Calculated properties

## TaNb2VN4 (P3m1)
PET-MAD-S 1.6 (machine-learned potential) results
lowest zone-centre optic mode frequency (negative when imaginary): 114.2 1/cm